Relaxed structures from a DFT study of these cases:
- interstitial N in Ru2Si (Pnma)
- off-center N on Si's site in Ru2Si (Pnma)
- interstitial N next to a vacancy of Ru in Ru2Si (Pnma)

They can include metastable forms and reference structures, such as a clean host or a free molecule. Learned potentials proposed many of the starting structures, and made any amorphous part.

A periodic cell (NRu128Si64), relaxed in r2SCAN:
193
Lattice="0 0 -14.7835 -10.5343 -8.0128 -7.3918 -10.5343 8.0128 7.3918" pbc="T T T"
Si -11.598 -7.011 -19.194
Ru -12.293 -5.004 -17.99
Ru -7.021 -5.004 -17.997
Si -9.47 -5.002 -17.755
Ru -10.601 -7.006 -16.922
Ru -15.874 -3.021 -16.9
Ru -10.612 -3.004 -16.913
Ru -5.343 -3.01 -16.908
Ru -13.249 -2.998 -16.353
Ru -7.976 -3.003 -16.35
Si -12.12 -4.994 -15.507
Si -6.827 -5 -15.52
Si -17.437 -1.002 -15.481
Si -12.114 -1.002 -15.514
Si -6.842 -1.002 -15.506
Si -1.751 -1.002 -15.371
Ru -9.66 -5.004 -15.272
Ru -14.957 -1.002 -15.274
Ru -9.661 -1.002 -15.274
Ru -4.37 -1.002 -15.256
Ru -11.399 -6.998 -14.322
Ru -16.693 -3.007 -14.291
Ru -11.423 -2.998 -14.301
Ru -6.131 -2.993 -14.303
Si -14.235 -3.003 -14.063
Si -8.976 -2.993 -14.065
Ru -13.09 -5.011 -13.211
Ru -7.816 -4.965 -13.243
Ru -18.353 -1.002 -13.174
Ru -13.102 -1.002 -13.226
Ru -7.831 -1.002 -13.219
Ru -2.582 -1.002 -13.136
Ru -10.453 -4.986 -12.669
Ru -15.723 -1.002 -12.653
Ru -10.466 -1.002 -12.657
Ru -5.202 -1.002 -12.645
Si -11.571 -7.009 -11.859
Si -16.848 -3.007 -11.806
Si -11.596 -3.005 -11.81
Si -6.329 -3.005 -11.81
Si -16.848 1.004 -11.806
Si -11.596 1.002 -11.81
Si -6.329 1.002 -11.81
Ru -14.046 -3.009 -11.577
Ru -8.775 -2.991 -11.575
Ru -19.304 1.008 -11.573
Ru -14.046 1.006 -11.577
Ru -8.775 0.988 -11.575
Ru -3.514 1.009 -11.559
Ru -12.272 -5.019 -10.604
Ru -7.016 -5.009 -10.605
Ru -17.542 -1.002 -10.585
Ru -12.294 -1.002 -10.608
Ru -7.026 -1.002 -10.595
Ru -1.758 -1.002 -10.566
Ru -12.272 3.016 -10.604
Ru -7.016 3.005 -10.605
Si -9.466 -4.979 -10.361
Si -14.746 -1.002 -10.373
Si -9.484 -1.002 -10.365
Si -4.208 -1.002 -10.364
Si -14.73 3.015 -10.37
Si -9.466 2.976 -10.361
Si -4.212 3.007 -10.358
Ru -10.624 -6.931 -9.503
Ru -15.868 -3.016 -9.522
Ru -10.611 -3.001 -9.518
Ru -5.341 -3.001 -9.516
Ru -15.868 1.013 -9.522
Ru -10.611 0.998 -9.518
Ru -5.341 0.998 -9.516
Ru -10.624 4.927 -9.503
Ru -13.238 -3.012 -8.963
Ru -7.977 -3.009 -8.961
Ru -18.501 1.01 -8.966
Ru -13.238 1.009 -8.963
Ru -7.977 1.006 -8.961
Ru -2.706 1.009 -8.952
Ru -13.249 4.996 -8.958
Ru -7.979 4.987 -8.956
Si -12.111 -5.008 -8.107
Si -6.833 -5.004 -8.117
Si -17.373 -1.002 -8.108
Si -12.11 -1.002 -8.121
Si -6.846 -1.002 -8.114
Si -1.57 -1.002 -8.098
Si -12.111 3.005 -8.107
Si -6.833 3.001 -8.117
Ru -9.664 -5.006 -7.864
Ru -14.916 -1.002 -7.895
Ru -9.653 -1.002 -7.877
Ru -4.388 -1.002 -7.88
Ru -14.917 3.006 -7.874
Ru -9.664 3.003 -7.864
Ru -4.384 3.001 -7.868
Ru -9.683 7.011 -7.783
Ru -11.435 -7.011 -6.886
Ru -16.68 -3.013 -6.908
Ru -11.411 -3.003 -6.907
Ru -6.148 -3.001 -6.908
Ru -16.68 1.01 -6.908
Ru -11.411 0.999 -6.907
Ru -6.148 0.998 -6.908
Ru -11.435 5.008 -6.886
Si -14.225 -2.999 -6.672
Si -8.957 -2.996 -6.665
Si -19.468 1.006 -6.69
Si -14.225 0.996 -6.672
Si -8.957 0.993 -6.665
Si -3.699 1 -6.662
Si -14.219 5.007 -6.655
Si -8.951 5.013 -6.661
Ru -13.094 -4.999 -5.817
Ru -7.828 -5 -5.825
Ru -18.342 -1.002 -5.83
Ru -13.086 -1.002 -5.83
Ru -7.823 -1.002 -5.822
Ru -2.564 -1.002 -5.833
Ru -13.094 2.995 -5.817
Ru -7.828 2.996 -5.825
Ru -10.459 -5.003 -5.255
Ru -15.704 -1.002 -5.292
Ru -10.458 -1.002 -5.265
Ru -5.198 -1.002 -5.265
Ru -15.724 3.012 -5.266
Ru -10.459 3 -5.255
Ru -5.188 2.991 -5.259
Ru -10.459 7.011 -5.24
Si -16.825 -3.004 -4.419
Si -11.593 -3.003 -4.418
Si -6.329 -3.001 -4.419
Si -16.825 1.001 -4.419
Si -11.593 1 -4.418
Si -6.329 0.998 -4.419
Si -11.598 5.008 -4.411
Ru -14.052 -3.004 -4.179
Ru -8.779 -3.001 -4.179
Ru -14.052 1.001 -4.179
Ru -8.779 0.998 -4.179
Ru -3.483 0.979 -4.174
Ru -19.288 1.078 -4.227
Ru -14.049 5.001 -4.167
Ru -8.77 5.002 -4.182
Si -19.745 -1.002 -3.355
Ru -17.452 -1.002 -3.184
Ru -12.292 -1.002 -3.216
Ru -7.022 -1.002 -3.207
Ru -1.744 -1.002 -3.201
Ru -12.293 3.001 -3.207
Ru -7.021 3.001 -3.214
Si -14.744 -1.002 -2.975
Si -9.479 -1.002 -2.973
Si -4.244 -1.002 -2.973
Si -14.746 3.003 -2.966
Si -9.47 2.999 -2.971
Si -4.195 2.995 -2.979
Si -9.461 7.011 -2.98
Ru -15.874 1.017 -2.117
Ru -10.612 1.001 -2.129
Ru -5.343 1.007 -2.125
Ru -10.601 5.003 -2.138
Ru -18.514 1.022 -1.565
Ru -13.249 0.995 -1.569
Ru -7.976 1 -1.566
Ru -2.714 1.014 -1.566
Ru -13.24 5 -1.56
Ru -7.967 4.999 -1.575
Si -12.12 2.991 -0.723
Si -6.827 2.997 -0.736
Ru -14.918 3.008 -0.476
Ru -9.66 3.001 -0.489
Ru -4.383 3.004 -0.483
Ru -9.64 7.011 -0.51
Ru -16.693 1.004 0.493
Ru -11.423 0.995 0.482
Ru -6.131 0.99 0.48
Ru -11.399 4.995 0.462
Si -19.485 0.997 0.73
Si -14.235 1 0.721
Si -8.976 0.99 0.718
Si -3.685 1.003 0.737
Si -14.233 5.009 0.73
Si -8.934 5.003 0.702
Ru -7.816 2.962 1.54
Ru -13.09 3.008 1.572
Ru -10.474 7.011 2.032
Ru -15.722 3.018 2.133
Ru -10.453 2.983 2.115
Ru -5.189 2.997 2.126
Si -11.571 5.006 2.925
Ru -8.754 4.932 3.165
Ru -14.018 5.03 3.217
N -10.511 7.011 5.166

A periodic cell (NRu128Si64), relaxed in r2SCAN:
193
Lattice="0 0 -14.7835 -10.5343 -8.0128 -7.3918 -10.5343 8.0128 7.3918" pbc="T T T"
Si -11.589 -6.99 -19.209
Ru -12.29 -4.988 -18.012
Ru -7.023 -5.009 -17.992
Si -9.471 -5.004 -17.76
Ru -10.609 -6.988 -16.924
Ru -15.875 -3.002 -16.908
Ru -10.61 -3.007 -16.912
Ru -5.34 -3.007 -16.914
Ru -13.245 -3.001 -16.352
Ru -7.974 -3.009 -16.35
Si -12.094 -4.982 -15.512
Si -6.843 -5.013 -15.507
Si -17.372 -1.002 -15.498
Si -12.111 -1.002 -15.504
Si -6.851 -1.002 -15.501
Si -1.568 -1.002 -15.498
Ru -9.654 -5.016 -15.268
Ru -14.924 -1.002 -15.262
Ru -9.653 -1.002 -15.271
Ru -4.402 -1.002 -15.282
Ru -11.381 -6.984 -14.274
Ru -16.681 -3.005 -14.289
Ru -11.408 -2.997 -14.297
Ru -6.146 -3.007 -14.302
Si -14.225 -3.006 -14.058
Si -8.957 -3.008 -14.064
Ru -2.574 -1.002 -13.251
Ru -13.087 -5.011 -13.221
Ru -7.819 -4.998 -13.204
Ru -18.361 -1.002 -13.215
Ru -13.095 -1.002 -13.215
Ru -7.83 -1.002 -13.216
Ru -10.453 -4.996 -12.653
Ru -15.73 -1.002 -12.65
Ru -10.458 -1.002 -12.654
Ru -5.2 -1.002 -12.67
Si -11.569 -6.981 -11.751
Si -16.865 -3.007 -11.809
Si -11.59 -3.003 -11.811
Si -6.32 -3.008 -11.81
Si -16.865 1.004 -11.809
Si -11.59 1 -11.811
Si -6.32 1.005 -11.81
Ru -14.043 -3.009 -11.578
Ru -8.775 -2.999 -11.57
Ru -19.321 0.997 -11.582
Ru -14.043 1.005 -11.578
Ru -8.775 0.996 -11.57
Ru -3.525 1.004 -11.58
Ru -1.744 -1.002 -10.706
Ru -12.294 -4.996 -10.593
Ru -7.022 -5.015 -10.601
Ru -17.572 -1.002 -10.607
Ru -12.288 -1.002 -10.605
Ru -7.015 -1.002 -10.605
Ru -12.294 2.993 -10.593
Ru -7.022 3.012 -10.601
Si -9.47 -5.009 -10.366
Si -14.738 -1.002 -10.367
Si -9.475 -1.002 -10.362
Si -4.238 -1.002 -10.381
Si -14.746 3.004 -10.368
Si -9.47 3.006 -10.366
Si -4.222 3.011 -10.369
Ru -10.603 -7.002 -9.495
Ru -15.875 -3.001 -9.526
Ru -10.609 -3.004 -9.522
Ru -5.352 -3.009 -9.519
Ru -15.875 0.997 -9.526
Ru -10.609 1 -9.522
Ru -5.352 1.006 -9.519
Ru -10.603 4.999 -9.495
Ru -13.243 -2.998 -8.959
Ru -7.982 -3.007 -8.966
Ru -18.51 0.995 -8.974
Ru -13.243 0.994 -8.959
Ru -7.982 1.004 -8.966
Ru -2.737 1.093 -8.979
Ru -13.241 5.004 -8.953
Ru -7.969 5.01 -8.954
Si -2.005 -1.002 -8.409
Si -12.107 -5.004 -8.115
Si -6.851 -5.003 -8.107
Si -17.368 -1.002 -8.11
Si -12.108 -1.002 -8.116
Si -6.871 -1.002 -8.111
Si -12.107 3.001 -8.115
Si -6.851 3 -8.107
Ru -9.653 -5.004 -7.875
Ru -14.923 -1.002 -7.88
Ru -9.653 -1.002 -7.878
Ru -4.379 -1.002 -7.855
Ru -14.924 2.999 -7.883
Ru -9.653 3 -7.875
Ru -4.404 3.015 -7.873
Ru -9.653 7.011 -7.866
Ru -11.414 -7.007 -6.9
Ru -16.68 -3.007 -6.909
Ru -11.411 -3.003 -6.912
Ru -6.158 -2.997 -6.905
Ru -16.68 1.003 -6.909
Ru -11.411 0.999 -6.912
Ru -6.158 0.993 -6.905
Ru -11.414 5.004 -6.9
Si -14.224 -3.002 -6.669
Si -8.956 -3.003 -6.668
Si -19.406 1.02 -6.677
Si -14.224 0.999 -6.669
Si -8.956 1 -6.668
Si -3.729 1.009 -6.659
Si -14.23 5 -6.676
Si -8.956 5.003 -6.671
Ru -13.093 -5.003 -5.829
Ru -7.827 -5.007 -5.819
Ru -18.34 -1.002 -5.808
Ru -13.09 -1.002 -5.824
Ru -7.835 -1.002 -5.816
Ru -13.093 3 -5.829
Ru -7.827 3.004 -5.819
Ru -2.572 -1.002 -5.729
Ru -10.458 -4.997 -5.267
Ru -15.717 -1.002 -5.266
Ru -10.456 -1.002 -5.269
Ru -15.726 3 -5.267
Ru -10.458 2.994 -5.267
Ru -5.191 2.998 -5.262
Ru -10.454 7.011 -5.285
Ru -5.196 -1.002 -5.241
Si -16.862 -3.001 -4.419
Si -11.589 -2.99 -4.428
Si -6.334 -3.003 -4.415
Si -16.862 0.998 -4.419
Si -11.589 0.987 -4.428
Si -6.334 1 -4.415
Si -11.589 4.987 -4.425
Ru -14.047 -3.003 -4.179
Ru -8.782 -3.003 -4.178
Ru -19.325 0.985 -4.173
Ru -14.047 1 -4.179
Ru -8.782 1 -4.178
Ru -3.497 0.995 -4.179
Ru -14.059 5.005 -4.188
Ru -8.787 5.012 -4.19
Ru -17.538 -1.002 -3.205
Ru -12.285 -1.002 -3.208
Ru -7.031 -1.002 -3.199
Ru -1.733 -1.002 -3.181
Ru -12.29 2.984 -3.229
Ru -7.023 3.006 -3.209
Si -14.741 -1.002 -2.97
Si -9.482 -1.002 -2.974
Si -4.193 -1.002 -2.967
Si -14.756 2.999 -2.977
Si -9.471 3 -2.977
Si -4.212 3.006 -2.976
Si -9.509 7.011 -2.978
Ru -15.875 0.999 -2.124
Ru -10.61 1.004 -2.128
Ru -5.34 1.004 -2.13
Ru -10.609 4.984 -2.141
Ru -18.504 1 -1.562
Ru -13.245 0.998 -1.568
Ru -7.974 1.006 -1.566
Ru -2.707 1.006 -1.561
Ru -13.271 4.917 -1.587
Ru -7.976 5.015 -1.582
Si -12.094 2.978 -0.729
Si -6.843 3.01 -0.723
Ru -14.938 2.995 -0.481
Ru -9.654 3.013 -0.485
Ru -4.39 3.011 -0.492
Ru -9.596 7.011 -0.507
N -11.453 7.011 0.361
Ru -16.681 1.002 0.494
Ru -11.408 0.993 0.487
Ru -6.146 1.004 0.482
Ru -11.381 4.981 0.51
Si -19.49 1.006 0.72
Si -14.225 1.003 0.725
Si -8.957 1.005 0.719
Si -3.696 1.01 0.716
Si -14.263 5 0.732
Si -8.872 4.989 0.715
Ru -13.087 3.008 1.563
Ru -7.819 2.994 1.58
Ru -15.725 3.012 2.13
Ru -10.453 2.993 2.13
Ru -5.192 3.009 2.125
Ru -10.444 7.011 2.15
Si -11.569 4.978 3.033
Ru -14.031 5.014 3.212
Ru -8.791 5.025 3.219
Si -9.435 7.011 4.488

A periodic cell (NRu128Si63), relaxed in r2SCAN:
192
Lattice="0 0 -14.7835 -10.5343 -8.0128 -7.3918 -10.5343 8.0128 7.3918" pbc="T T T"
Si -11.592 -7.014 -19.198
Ru -12.291 -5.011 -17.991
Ru -7.037 -5.011 -17.992
Si -9.481 -5.008 -17.76
Ru -5.307 -3.006 -16.961
Ru -10.606 -7.01 -16.909
Ru -15.878 -2.994 -16.914
Ru -10.605 -3.004 -16.911
Ru -13.239 -3.001 -16.355
Ru -7.961 -3.008 -16.367
Si -12.102 -5.008 -15.505
Si -6.829 -5.015 -15.516
Si -17.382 -0.996 -15.496
Si -12.103 -1.004 -15.51
Si -6.834 -0.998 -15.518
Si -1.574 -1.006 -15.518
Ru -9.651 -5.008 -15.27
Ru -14.93 -1.005 -15.274
Ru -9.643 -1.005 -15.272
Ru -4.378 -1.019 -15.269
Ru -11.401 -7.013 -14.292
Ru -16.675 -3.002 -14.289
Ru -11.402 -3.001 -14.301
Ru -6.148 -3.005 -14.32
Si -14.218 -2.998 -14.065
Si -8.94 -3.007 -14.073
Ru -13.087 -4.991 -13.216
Ru -7.821 -5.013 -13.219
Ru -18.362 -1.008 -13.206
Ru -13.089 -1 -13.216
Ru -7.821 -0.999 -13.219
Ru -2.555 -1.015 -13.212
Ru -10.455 -5 -12.659
Ru -15.727 -0.992 -12.654
Ru -10.455 -1.001 -12.657
Ru -5.188 -1.014 -12.654
Si -11.591 -6.972 -11.798
Si -16.863 -3.005 -11.807
Si -11.593 -3.004 -11.813
Si -6.325 -3.008 -11.816
Si -16.861 1.007 -11.803
Si -11.628 0.965 -11.822
Si -6.312 0.997 -11.806
Ru -14.053 -3.005 -11.575
Ru -8.781 -3.008 -11.582
Ru -19.315 0.998 -11.572
Ru -14.053 1.004 -11.569
Ru -8.764 0.998 -11.566
Ru -3.517 0.996 -11.572
Ru -12.193 3.069 -10.67
Ru -12.302 -5.003 -10.599
Ru -7.022 -5.009 -10.605
Ru -17.55 -1.001 -10.594
Ru -12.298 -1.007 -10.596
Ru -7.017 -1.005 -10.605
Ru -1.76 -1.001 -10.597
Ru -7.021 3.004 -10.593
Si -9.475 -5.015 -10.365
Si -14.756 -1.003 -10.367
Si -9.473 -1.007 -10.366
Si -14.672 3.028 -10.362
Si -9.494 3.019 -10.379
Si -4.21 3.005 -10.371
Si -4.214 -1.001 -10.349
Ru -10.608 -7.032 -9.526
Ru -15.877 -3.008 -9.515
Ru -10.614 -3.01 -9.524
Ru -5.348 -3.005 -9.513
Ru -15.864 1.025 -9.525
Ru -10.606 1.005 -9.533
Ru -5.342 0.998 -9.513
Ru -10.622 4.974 -9.492
Ru -13.245 -3.004 -8.961
Ru -7.991 -3.004 -8.978
Ru -18.505 0.991 -8.958
Ru -13.228 1.043 -8.983
Ru -7.977 0.998 -8.964
Ru -2.705 0.999 -8.952
Ru -13.223 4.992 -8.957
Ru -7.973 5.011 -8.944
Si -12.12 -5.015 -8.112
Si -6.867 -5.01 -8.119
Si -17.367 -1.003 -8.103
Si -12.123 -0.989 -8.112
Si -6.845 -1.005 -8.122
Si -1.541 -1.021 -8.138
Si -12.107 3.005 -8.112
Si -6.856 3.001 -8.099
Ru -9.665 -5.015 -7.88
Ru -14.909 -0.985 -7.888
Ru -9.667 -0.997 -7.884
Ru -4.394 -0.986 -7.857
Ru -14.912 3.016 -7.878
Ru -9.645 3 -7.874
Ru -4.404 3.033 -7.896
Ru -9.652 7.009 -7.875
Ru -11.421 -7.018 -6.906
Ru -16.663 -3.005 -6.898
Ru -11.419 -3.003 -6.908
Ru -6.199 -3.009 -6.908
Ru -16.669 1.004 -6.905
Ru -11.413 1.007 -6.904
Ru -6.169 0.991 -6.89
Ru -11.401 5.01 -6.908
Si -14.218 -3 -6.677
Si -8.964 -3.004 -6.683
Si -19.48 1.003 -6.674
Si -14.209 1.013 -6.678
Si -8.962 1.002 -6.666
Si -3.75 1.082 -6.697
Si -14.237 5.004 -6.639
Si -8.957 5.006 -6.647
Ru -2.559 -1 -5.865
Ru -13.098 -5.012 -5.824
Ru -7.835 -5.011 -5.822
Ru -18.361 -1.01 -5.817
Ru -13.095 -0.996 -5.823
Ru -7.831 -0.999 -5.826
Ru -13.086 3.014 -5.813
Ru -7.827 3.012 -5.811
Ru -10.466 -5.011 -5.266
Ru -15.725 -0.992 -5.263
Ru -10.463 -1 -5.267
Ru -5.179 -1.02 -5.253
Ru -15.721 3.014 -5.264
Ru -10.458 3.011 -5.256
Ru -5.195 2.996 -5.266
Ru -10.461 7.007 -5.258
Si -16.84 -3.003 -4.416
Si -11.593 -3.004 -4.415
Si -6.355 -3.001 -4.419
Si -16.865 1.006 -4.423
Si -11.593 1.008 -4.418
Si -6.32 0.995 -4.406
Si -11.576 5.007 -4.395
Ru -14.049 -3.006 -4.185
Ru -8.793 -3.006 -4.192
Ru -19.324 0.987 -4.184
Ru -14.047 1.008 -4.178
Ru -8.777 1.005 -4.178
Ru -3.51 0.996 -4.21
Ru -14.036 5.009 -4.148
Ru -8.785 5.008 -4.148
Ru -17.559 -1 -3.209
Ru -12.288 -0.996 -3.211
Ru -7.035 -0.999 -3.21
Ru -1.682 -1.048 -3.25
Ru -12.287 3.008 -3.194
Ru -7.016 3.004 -3.201
Si -14.737 -1.001 -2.976
Si -9.48 -1.002 -2.979
Si -4.15 -1.018 -2.964
Si -14.743 3.004 -2.966
Si -9.478 3.005 -2.96
Si -4.223 2.993 -2.983
Si -9.476 7.014 -2.968
Ru -15.879 0.994 -2.131
Ru -10.605 0.998 -2.128
Ru -5.329 0.983 -2.128
Ru -10.619 5.015 -2.094
Ru -18.511 1 -1.573
Ru -13.235 1.011 -1.556
Ru -7.971 1.014 -1.562
Ru -2.7 0.978 -1.586
Ru -13.245 5.008 -1.514
Ru -7.981 5.009 -1.539
Si -12.086 3.032 -0.71
Si -6.836 3.006 -0.71
Ru -14.955 2.983 -0.494
Ru -9.658 3.012 -0.476
Ru -4.38 2.995 -0.49
Ru -9.654 7.006 -0.481
Ru -16.693 1.01 0.5
Ru -11.389 0.997 0.476
Ru -6.131 0.995 0.485
Si -19.498 0.996 0.72
Si -14.253 0.977 0.72
Si -8.949 1.004 0.725
Si -3.673 0.989 0.711
Si -14.341 4.96 0.726
Ru -11.44 4.989 0.679
Si -8.998 4.999 0.762
Ru -13.094 2.937 1.548
Ru -7.821 3.002 1.577
Ru -10.467 2.938 2.149
Ru -15.717 3.032 2.148
Ru -5.194 2.998 2.128
Ru -10.458 7.016 2.131
N -12.01 5.728 2.508
Ru -13.877 4.986 3.152
Ru -8.74 4.991 3.219
Si -9.48 6.969 4.423

A periodic cell (NRu128Si63), relaxed in r2SCAN:
192
Lattice="0 0 -14.7835 -10.5343 -8.0128 -7.3918 -10.5343 8.0128 7.3918" pbc="T T T"
Si -11.598 -7.012 -19.211
Ru -12.298 -5.006 -17.999
Ru -7.029 -5.014 -17.993
Si -9.479 -5.013 -17.762
Ru -5.315 -2.998 -16.974
Ru -10.609 -7.01 -16.921
Ru -15.869 -3.002 -16.903
Ru -10.607 -3.012 -16.907
Ru -7.964 -3.004 -16.367
Ru -13.233 -2.99 -16.345
Si -12.106 -4.995 -15.514
Si -6.834 -5.012 -15.517
Si -17.376 -0.998 -15.489
Si -12.096 -0.973 -15.477
Si -6.84 -0.993 -15.516
Si -1.569 -0.998 -15.518
Ru -9.649 -5.006 -15.272
Ru -14.931 -1.003 -15.269
Ru -9.649 -1.003 -15.278
Ru -4.393 -1.007 -15.274
Ru -11.406 -7 -14.312
Ru -16.676 -3.008 -14.291
Ru -11.399 -2.999 -14.295
Ru -6.145 -3.005 -14.329
Si -14.223 -3.003 -14.063
Si -8.944 -3.003 -14.074
Ru -13.086 -4.997 -13.219
Ru -7.824 -5.003 -13.219
Ru -18.366 -1.007 -13.215
Ru -13.095 -1.008 -13.206
Ru -7.824 -1.006 -13.221
Ru -2.562 -1.004 -13.226
Ru -10.456 -5.014 -12.655
Ru -10.461 -1.001 -12.657
Ru -5.195 -1.007 -12.659
Ru -15.732 -1.002 -12.646
Si -11.596 -7.002 -11.811
Si -16.865 -3.011 -11.81
Si -11.595 -3.006 -11.811
Si -6.341 -2.995 -11.827
Si -16.85 1.01 -11.801
Si -11.579 1.015 -11.798
Si -6.346 0.998 -11.824
Ru -14.054 -3.008 -11.57
Ru -8.791 -3.002 -11.577
Ru -19.311 0.996 -11.581
Ru -14.05 1 -11.566
Ru -8.821 1.033 -11.602
Ru -3.518 0.998 -11.581
Ru -12.29 -5.007 -10.601
Ru -7.017 -4.999 -10.603
Ru -17.563 -1.004 -10.6
Ru -12.292 -1.002 -10.607
Ru -7.05 -0.988 -10.611
Ru -1.754 -1 -10.618
Ru -6.969 3 -10.593
Ru -12.334 2.955 -10.547
Si -9.471 -5.002 -10.363
Si -14.746 -1.005 -10.354
Si -9.493 -0.99 -10.371
Si -4.207 -1.002 -10.363
Si -14.772 3.013 -10.385
Si -4.22 3.001 -10.379
Si -9.356 2.993 -10.304
Ru -10.644 4.949 -9.606
Ru -10.597 -7.013 -9.531
Ru -15.882 -3.005 -9.515
Ru -10.613 -3 -9.518
Ru -5.35 -2.988 -9.528
Ru -15.878 0.998 -9.508
Ru -10.614 1.001 -9.506
Ru -5.342 0.983 -9.521
Ru -13.246 -3.005 -8.959
Ru -7.981 -3.005 -8.967
Ru -18.515 0.995 -8.959
Ru -7.974 1.01 -8.96
Ru -2.709 1.009 -8.968
Ru -7.981 4.997 -8.954
Ru -13.253 0.942 -8.926
Ru -13.249 5.032 -8.934
Si -1.563 -0.983 -8.158
Si -12.124 -5.021 -8.117
Si -6.841 -5.009 -8.117
Si -17.383 -1.001 -8.109
Si -12.092 -1.019 -8.106
Si -6.839 -1 -8.126
Si -12.128 2.982 -8.082
Si -6.841 2.998 -8.093
Ru -9.663 -5.015 -7.882
Ru -14.939 -1.016 -7.861
Ru -9.648 -0.998 -7.875
Ru -4.381 -1.001 -7.859
Ru -14.907 3.009 -7.887
Ru -9.667 3.013 -7.86
Ru -4.389 3.011 -7.888
Ru -9.663 6.982 -7.917
Ru -11.413 -7.017 -6.911
Ru -16.677 -3.005 -6.894
Ru -11.411 -3.015 -6.903
Ru -6.15 -3.002 -6.925
Ru -16.68 1.01 -6.904
Ru -11.411 0.997 -6.889
Ru -6.139 0.982 -6.893
Ru -11.406 5.004 -6.92
Si -14.225 -3.021 -6.67
Si -8.958 -3.007 -6.678
Si -19.497 1.002 -6.661
Si -14.238 1.003 -6.65
Si -8.953 1.007 -6.673
Si -3.698 1.029 -6.679
Si -8.958 5.008 -6.652
Si -14.238 5.005 -6.649
Ru -2.523 -0.953 -5.854
Ru -13.098 -5.016 -5.827
Ru -7.833 -5.01 -5.831
Ru -18.349 -0.992 -5.819
Ru -13.094 -1.006 -5.821
Ru -7.818 -1.004 -5.822
Ru -13.094 3.005 -5.809
Ru -7.825 3.004 -5.811
Ru -10.465 -5.012 -5.265
Ru -15.72 -0.988 -5.256
Ru -10.458 -1.001 -5.265
Ru -15.726 3.018 -5.269
Ru -5.187 2.99 -5.266
Ru -10.461 7.003 -5.275
Ru -5.155 -1.059 -5.236
Ru -10.457 3.008 -5.242
Si -16.805 -2.999 -4.405
Si -11.592 -3.001 -4.413
Si -6.394 -3.001 -4.434
Si -16.84 1.013 -4.408
Si -11.58 1.005 -4.399
Si -6.324 0.983 -4.423
Si -11.582 5.006 -4.414
Ru -14.048 -3.003 -4.178
Ru -8.808 -3.007 -4.189
Ru -19.292 1.008 -4.178
Ru -14.038 1.005 -4.169
Ru -8.788 1.009 -4.176
Ru -3.494 0.989 -4.192
Ru -14.039 5.012 -4.177
Ru -8.787 5.002 -4.159
Ru -1.663 -1.068 -3.286
Ru -17.535 -0.986 -3.192
Ru -12.277 -0.995 -3.2
Ru -7.046 -0.995 -3.206
Ru -12.293 3.011 -3.198
Ru -7.006 2.999 -3.205
Si -14.733 -0.997 -2.963
Si -9.491 -0.997 -2.976
Si -4.125 -1.032 -2.978
Si -14.749 3.016 -2.976
Si -4.215 2.995 -2.984
Si -9.489 7.007 -2.978
Si -9.456 3.015 -2.918
Ru -15.862 1.021 -2.115
Ru -10.604 1.016 -2.107
Ru -5.327 0.974 -2.145
Ru -10.627 5.011 -2.089
Ru -18.499 1.001 -1.566
Ru -7.971 1.022 -1.572
Ru -2.693 0.964 -1.602
Ru -13.26 5.015 -1.561
Ru -13.23 1.005 -1.548
Ru -7.988 5.007 -1.539
Si -12.115 3.015 -0.717
Si -6.845 3.013 -0.703
Ru -14.917 3.018 -0.48
Ru -4.384 2.987 -0.507
Ru -9.652 7.017 -0.49
Ru -9.685 3.025 -0.429
Ru -16.678 1.018 0.509
Ru -11.381 1.031 0.54
Ru -6.148 1.004 0.482
Ru -11.477 5.044 0.512
Si -19.503 0.981 0.708
Si -14.244 0.976 0.717
Si -8.935 0.993 0.696
Si -3.682 0.996 0.701
Si -14.228 5.015 0.761
Si -9.031 5.035 0.782
Ru -13.113 2.949 1.55
Ru -7.867 3.015 1.583
Ru -5.198 3 2.109
Ru -15.721 3.053 2.134
Ru -10.45 7.059 2.112
Ru -10.568 3.263 2.276
Ru -13.778 4.983 3.178
Ru -8.684 5.041 3.223
N -11.727 4.611 3.447
Si -9.472 7.006 4.396
